DFT-r2SCAN run on Ag4Cu3Al in P3m1, substitutional Ga impurity at the Al site, on 1 of 4 sublattice sites finished: substitution energy E_sub = 0.15 eV
SCAN run on Hf2ZrC2N in P3m1, B substituting for C (next to 6 Hf), 25% B finished: DOS within ~0.4 eV of EF = 0.220 states/eV per atom
r²SCAN+rVV10 run on BaNi2SnSb(100) slab in P4/nmm, 4.5 Å thick film finished: work function = 3.48 eV
DFT (LDA) run on MgZnO2, thin (001)-oriented layer, ~12 Å slab cut parallel to {110} of the cubic parent structure, with Cd occupying the outermost Zn sites finished: ionization energy = 4.76 eV
HISS run on FeVO4-IV(001) slab, 9.5 Å thick film (remark: not the ground state) finished: computed electronic band gap = 3.30 eV [measured: bulk FeVO4 (phase I, P-1): band gap = 2.1 eV]
SOGGA run on Ni3Fe(100) slab in P4/nmm, 7.3 Å thick film finished: DOS within ~0.2 eV of EF = 1.419 states/eV per atom, spin polarization around the Fermi energy = -76.15 %, largest on-site spin moment = 2.859 Bohr magnetons
TM run on MgMoF6 in R-3 finished: spin polarization around the Fermi energy = 100 %, largest on-site spin moment = 1.706 Bohr magnetons
rVV10 run on ZrBrCl in R3m, two-dimensional (2D) nanosheet, 3 ML finished: cleavage energy Ecl = 0.37 J/m²
DFT-r2SCAN run on RaPbTeO6(11-20) slab in P312, 11.0 Å thick film (remark: doubtful: the cell isn't fully relaxed) finished: ionization energy = 7.09 eV
DFT-PBEsol run on ZrCoC in P-62m finished: DOS within ~0.4 eV of EF = 0.598 states/eV per atom, spin polarization around the Fermi energy = 7.31 %, largest on-site spin moment = 0.594 Bohr magnetons
LDA (VWN) run on In4Ga2Te3Se3 in Cm finished: computed electronic band gap = 0.30 eV
vdW-DF run on LuAg4(100) slab in I4/m, 9.9 Å thick film finished: computed electronic band gap = 0.00 eV
SOGGA run on RaMgPH in P3m1 finished: average electron effective mass = 0.30 m0
DFT-PBEsol run on Y6Ru5Ag in Immm, (001) surface, 7.2 Å film finished: work function = 3.83 eV
DFT-r2SCAN run on MnGaSn in I4/mmm (remark: doubtful; without LO-TO splitting) finished: ω_max(Γ) = 215 cm-1
DFT-HSE06 run on PbSn2S2Se(001) slab in Cmc2_1, 8.8 Å thick film finished: computed min. direct gap = 1.409 eV